1. gas-phase dissociative ionization e⁻ + SnH3Et → SnH2Et⁺ + H + 2 e⁻: ωB97M-V//ωB97X-D3(BJ) (remark: not checked against measurements) thermochemical threshold energy at 0 K 10.18 eV
2. the gas-phase dissociative ionization e⁻ + Ir(MeCp)(CO) → Ir(CO)⁺ + MeCp + 2 e⁻: PBE0-D3(BJ)//ωB97X-D3(BJ) (remark: not checked against measurements; a ground state's spin is unsure) thermochemical threshold energy at 0 K 11.77 eV
3. TiH2⁻ formation by electron attachment to gas-phase TiH3 with loss of a neutral hydrogen atom: r2SCAN-D4//ωB97X-D3(BJ) (remark: not checked against measurements; a ground state's spin is unsure) thermochemical threshold energy at 0 K 1.85 eV
4. the gas-phase dissociative electron attachment e⁻ + Ge(SMe)4 → Ge(SMe)3 + SMe⁻: r2SCAN-D4//ωB97X-D3(BJ) (remark: not checked against measurements) thermochemical threshold energy at 0 K 1.21 eV
5. the gas-phase dissociative ionization e⁻ + MeSO3H → CH3SO2⁺ + OH + 2 e⁻, parent molecule: methanesulfonic acid: ωB97M-V//ωB97X-D3(BJ) (remark: not checked against measurements) thermochemical threshold energy at 0 K 12.50 eV
6. gas-phase dissociative electron attachment e⁻ + TiCpCl → TiCp + Cl⁻: PBE0-D3(BJ)//ωB97X-D3(BJ) (remark: not checked against measurements; a ground state's spin is unsure) thermochemical threshold energy at 0 K 1.92 eV
7. gas-phase dissociative electron attachment e⁻ + InBr3(NHMe2) → InBr3⁻ + HNMe2: ωB97M-V//ωB97X-D3(BJ) (remark: not checked against measurements) thermochemical threshold energy at 0 K -0.99 eV
8. gas-phase ion-pair formation e⁻ + GeCl(OMe) → GeCl⁺ + OCH3⁻ + e⁻: CCSD(T)//ωB97X-D3(BJ) (remark: not checked against measurements) thermochemical threshold energy at 0 K 9.83 eV
9. gas-phase dissociative electron attachment e⁻ + CoEt(CO)3 → Co(CO)3 + C2H5⁻: r2SCAN-D4//ωB97X-D3(BJ) (remark: not checked against measurements; the double hybrid and the other functionals disagree) thermochemical threshold energy at 0 K 2.39 eV
10. gas-phase dissociative ionization e⁻ + SnH3(tBu) → SnH2(tBu)⁺ + H + 2 e⁻: CCSD(T)//ωB97X-D3(BJ) (remark: not checked against measurements) thermochemical threshold energy at 0 K 10.09 eV
11. electron-induced loss of a singly charged chlorine cation from gas-phase RuCl(CO)3 leaving neutral Ru(CO)3 and 2 free electrons: r2SCAN-D4//ωB97X-D3(BJ) (remark: not checked against measurements) thermochemical threshold energy at 0 K 16.51 eV
12. gas-phase dissociative electron attachment e⁻ + SiMeI3 → SiMeI2⁻ + I: CCSD(T)//ωB97X-D3(BJ) (remark: not checked against measurements) thermochemical threshold energy at 0 K 0.35 eV
13. electron-induced heterolytic cleavage PO(OH) → P(OH)⁺ + O⁻ in the gas phase: B2GP-PLYP-D3(BJ)//ωB97X-D3(BJ) (remark: not checked against measurements) thermochemical threshold energy at 0 K 14.03 eV
14. gas-phase dissociative ionization e⁻ + MoCp(CO)3 → Mo(CO)3⁺ + Cp + 2 e⁻: ωB97M-V//ωB97X-D3(BJ) (remark: not checked against measurements) thermochemical threshold energy at 0 K 11.76 eV
15. the gas-phase ion-pair formation e⁻ + TiCl(OMe)2 → TiCl(OMe)⁺ + OCH3⁻ + e⁻: PBE0-D3(BJ)//ωB97X-D3(BJ) (remark: not checked against measurements) thermochemical threshold energy at 0 K 10.19 eV
16. the gas-phase ion-pair formation e⁻ + B2Br4 → BBr2BBr⁺ + Br⁻ + e⁻, parent molecule: diboron tetrabromide: CCSD(T)//ωB97X-D3(BJ) (remark: not checked against measurements) thermochemical threshold energy at 0 K 8.06 eV
17. gas-phase dissociative ionization e⁻ + dmap → (CH3)2NCH2C(O)CH3⁺ + H + 2 e⁻, parent molecule: 1-dimethylamino-2-propoxyl radical: PBE0-D3(BJ)//ωB97X-D3(BJ) (remark: not checked against measurements) thermochemical threshold energy at 0 K 8.18 eV
18. SrBr⁻ formation by electron attachment to gas-phase SrBr2 with loss of a neutral bromine atom: B2GP-PLYP-D3(BJ)//ωB97X-D3(BJ) (remark: not checked against measurements) thermochemical threshold energy at 0 K 3.05 eV
19. gas-phase negative ion formation via e⁻ + ScCl2Br → ScClBr + Cl⁻: r2SCAN-D4//ωB97X-D3(BJ) (remark: not checked against measurements) thermochemical threshold energy at 0 K 1.68 eV
20. the gas-phase dissociative ionization e⁻ + ZnCl(StBu) → ZnCl⁺ + StBu + 2 e⁻: PBE0-D3(BJ)//ωB97X-D3(BJ) (remark: not checked against measurements) thermochemical threshold energy at 0 K 12.29 eV
21. gas-phase dissociative electron attachment e⁻ + SeMe(vinyl) → SeMe + C2H3⁻: PBE0-D3(BJ)//ωB97X-D3(BJ) (remark: not checked against measurements) thermochemical threshold energy at 0 K 2.59 eV
22. gas-phase dissociative electron attachment e⁻ + SnMeF → SnF + CH3⁻: CCSD(T)//ωB97X-D3(BJ) (remark: not checked against measurements) thermochemical threshold energy at 0 K 2.37 eV
23. the gas-phase dissociative ionization e⁻ + NiOF → NiO⁺ + F + 2 e⁻: ωB97M-V//ωB97X-D3(BJ) (remark: not checked against measurements) thermochemical threshold energy at 0 K 13.59 eV
24. the gas-phase dissociative ionization e⁻ + (SiMe2OMe)2O → CH3OSi(CH3)2OSi(CH3)2OCH2⁺ (rearranged) + H + 2 e⁻, parent molecule: 1,3-dimethoxytetramethyldisiloxane: r2SCAN-D4//ωB97X-D3(BJ) (remark: not checked against measurements) thermochemical threshold energy at 0 K 9.72 eV
25. gas-phase ion-pair formation e⁻ + InMe2(OH2) → InMe(OH2)⁺ + CH3⁻ + e⁻: PBE0-D3(BJ)//ωB97X-D3(BJ) (remark: not checked against measurements) thermochemical threshold energy at 0 K 7.92 eV
26. the gas-phase dissociative ionization e⁻ + WSF2 → WSF⁺ + F + 2 e⁻: B2GP-PLYP-D3(BJ)//ωB97X-D3(BJ) (remark: not checked against measurements; spin-contaminated) thermochemical threshold energy at 0 K 14.57 eV
27. the gas-phase ion-pair formation e⁻ + RuEt(CO)2 → Ru(CO)2⁻ + C2H5⁺ + e⁻: PBE0-D3(BJ)//ωB97X-D3(BJ) (remark: not checked against measurements) thermochemical threshold energy at 0 K 9.34 eV
28. the gas-phase dissociative electron attachment e⁻ + IrCl3(NH2) → IrCl3⁻ + NH2: B2GP-PLYP-D3(BJ)//ωB97X-D3(BJ) (remark: not checked against measurements; spin-contaminated; a ground state's spin is unsure) thermochemical threshold energy at 0 K -0.84 eV
29. gas-phase ion-pair formation e⁻ + GaCl(NEt2) → Ga(NEt2)⁺ + Cl⁻ + e⁻: ωB97M-V//ωB97X-D3(BJ) (remark: not checked against measurements) thermochemical threshold energy at 0 K 6.05 eV
30. the gas-phase dissociative electron attachment e⁻ + Si(nBu)Cl3 → Si(nBu)Cl2 + Cl⁻: r2SCAN-D4//ωB97X-D3(BJ) (remark: not checked against measurements) thermochemical threshold energy at 0 K 1.11 eV
31. e + WH2Cl2 → H + WHCl2+ + 2e (dissociative ionization, gas phase): r2SCAN-D4//ωB97X-D3(BJ) (remark: not checked against measurements) thermochemical threshold energy at 0 K 10.97 eV
32. the gas-phase dissociative ionization e⁻ + RuI(CO)4 → Ru(CO)4⁺ + I + 2 e⁻: PBE0-D3(BJ)//ωB97X-D3(BJ) (remark: not checked against measurements) thermochemical threshold energy at 0 K 9.48 eV